crystal	space group	method	remark	result
magnesium selenate	Cmcm	r2SCAN meta-GGA	-	band gap pressure coefficient 24.7 meV/GPa; computed V(dE_g/dV) -1.56 eV; modulus of hydrostatic compression 63.2 GPa
RuSiP3O11	R-3c	r2SCAN meta-GGA	-	band gap pressure coefficient -8.0 meV/GPa; computed V(dE_g/dV) 0.46 eV; computed volume deformation potential of the minimum direct band gap -0.12 eV; relative change in magnetic moment per unit volumetric strain, (dM/M)/(dV/V) 0.15; modulus of hydrostatic compression 57.5 GPa
C16H12N2NiO5	P-1	r2SCAN+rVV10	-	band gap pressure coefficient -105 meV/GPa; computed V(dE_g/dV) 1.25 eV; computed volume deformation potential of the minimum direct band gap 1.24 eV; relative change in magnetic moment per unit volumetric strain, (dM/M)/(dV/V) 0.01; modulus of hydrostatic compression 11.9 GPa
titanite-type CaGe₂O₅	C2/c	r2SCAN meta-GGA	-	band gap pressure coefficient 70.8 meV/GPa; computed V(dE_g/dV) -9.52 eV; computed volume deformation potential of the minimum direct band gap -9.33 eV; modulus of hydrostatic compression 134 GPa
AuGaO2	P63/mmc	r2SCAN meta-GGA	-	band gap pressure coefficient 12.1 meV/GPa; computed V(dE_g/dV) -2.10 eV; computed volume deformation potential of the minimum direct band gap -4.57 eV; modulus of hydrostatic compression 173 GPa
KSnF3	P-1	r2SCAN meta-GGA	-	band gap pressure coefficient -197 meV/GPa; computed V(dE_g/dV) 3.65 eV; computed volume deformation potential of the minimum direct band gap 3.40 eV; modulus of hydrostatic compression 18.5 GPa
Rb₂Mg(CO₃)₂	R3̄m	r2SCAN meta-GGA	-	band gap pressure coefficient 11.7 meV/GPa; computed V(dE_g/dV) -0.54 eV; computed volume deformation potential of the minimum direct band gap -0.54 eV; modulus of hydrostatic compression 45.9 GPa
SrCd₂As₂ (strontium cadmium arsenide)	P3̄m1	r2SCAN+rVV10	-	band gap pressure coefficient 59.5 meV/GPa; computed V(dE_g/dV) -3.28 eV; computed volume deformation potential of the minimum direct band gap -3.28 eV; modulus of hydrostatic compression 55.1 GPa
SrSnTeSe	Pmm2	r2SCAN+rVV10	-	band gap pressure coefficient -56.3 meV/GPa; computed V(dE_g/dV) 2.00 eV; computed volume deformation potential of the minimum direct band gap 2.04 eV; modulus of hydrostatic compression 35.4 GPa
MoF3	Pm-3m	r2SCAN+U	-	band gap pressure coefficient 22.0 meV/GPa; computed V(dE_g/dV) -2.24 eV; computed volume deformation potential of the minimum direct band gap -2.30 eV; relative change in magnetic moment per unit volumetric strain, (dM/M)/(dV/V) 0.18; modulus of hydrostatic compression 102 GPa
K₂Cu₃As₄O₁₂	C2/m	r2SCAN meta-GGA	-	band gap pressure coefficient -3.3 meV/GPa; computed V(dE_g/dV) 0.13 eV; computed volume deformation potential of the minimum direct band gap 0.12 eV; relative change in magnetic moment per unit volumetric strain, (dM/M)/(dV/V) -0.03; modulus of hydrostatic compression 39.3 GPa
K₂PdTe₂ (potassium palladium telluride)	Immm	r2SCAN+rVV10	-	band gap pressure coefficient -38.4 meV/GPa; computed V(dE_g/dV) 1.00 eV; computed volume deformation potential of the minimum direct band gap -0.61 eV; modulus of hydrostatic compression 25.9 GPa
SrCuMg₃₀O₃₂ (strontium copper magnesium oxide)	P4/mmm	r2SCAN meta-GGA	-	band gap pressure coefficient 2.6 meV/GPa; computed V(dE_g/dV) -0.43 eV; modulus of hydrostatic compression 162 GPa
C₈H₁₃NO₆	P2₁	r2SCAN+rVV10	-	band gap pressure coefficient -76.4 meV/GPa; computed V(dE_g/dV) 1.23 eV; computed volume deformation potential of the minimum direct band gap 1.21 eV; modulus of hydrostatic compression 16.1 GPa
BiPtF₇ (bismuth platinum fluoride)	P2₁/c	r2SCAN meta-GGA	-	band gap pressure coefficient 23.8 meV/GPa; computed V(dE_g/dV) -1.08 eV; computed volume deformation potential of the minimum direct band gap -2.56 eV; modulus of hydrostatic compression 45.5 GPa
Rb₂LiPO₄	Cmc2₁	r2SCAN meta-GGA	-	band gap pressure coefficient 169 meV/GPa; computed V(dE_g/dV) -6.61 eV; computed volume deformation potential of the minimum direct band gap -6.76 eV; modulus of hydrostatic compression 39.2 GPa
CH₄LiO₃P	P2₁/c	r2SCAN+rVV10	-	band gap pressure coefficient 161 meV/GPa; computed V(dE_g/dV) -3.14 eV; modulus of hydrostatic compression 19.5 GPa
C₆H₁₅N₃OP₂	P3̄	r2SCAN+rVV10	-	band gap pressure coefficient -2.6 meV/GPa; computed V(dE_g/dV) 0.03 eV; computed volume deformation potential of the minimum direct band gap 0.07 eV; modulus of hydrostatic compression 12.3 GPa
Ag2Sn3Se4	C2/m	r2SCAN+rVV10	-	band gap pressure coefficient -101 meV/GPa; computed V(dE_g/dV) 4.09 eV; computed volume deformation potential of the minimum direct band gap 3.42 eV; modulus of hydrostatic compression 40.3 GPa
AgCr₃O₈ (silver chromium oxide)	C2/m	r2SCAN+U	-	band gap pressure coefficient -47.4 meV/GPa; computed V(dE_g/dV) 2.00 eV; computed volume deformation potential of the minimum direct band gap 2.06 eV; relative change in magnetic moment per unit volumetric strain, (dM/M)/(dV/V) -0.03; modulus of hydrostatic compression 42.2 GPa
Ca₂RhH₅ (calcium rhodium hydride)	I4mm	r2SCAN meta-GGA	-	band gap pressure coefficient 6.2 meV/GPa; computed V(dE_g/dV) -0.33 eV; computed volume deformation potential of the minimum direct band gap -0.33 eV; modulus of hydrostatic compression 53.2 GPa
CsHo₂Ag₃Te₅ (cesium holmium silver telluride)	Cmcm	r2SCAN+rVV10	4f levels left out	band gap pressure coefficient -75.3 meV/GPa; computed V(dE_g/dV) 2.95 eV; computed volume deformation potential of the minimum direct band gap 2.31 eV; modulus of hydrostatic compression 39.1 GPa
K₂Au₂P₂Se₆	C2/m	r2SCAN+rVV10	-	band gap pressure coefficient -58.2 meV/GPa; computed V(dE_g/dV) 1.42 eV; computed volume deformation potential of the minimum direct band gap 0.16 eV; modulus of hydrostatic compression 24.4 GPa
lead nickel tungstate	Fm3̄m	r2SCAN+U	-	band gap pressure coefficient -6.4 meV/GPa; computed V(dE_g/dV) 1.02 eV; relative change in magnetic moment per unit volumetric strain, (dM/M)/(dV/V) -0.02; modulus of hydrostatic compression 159 GPa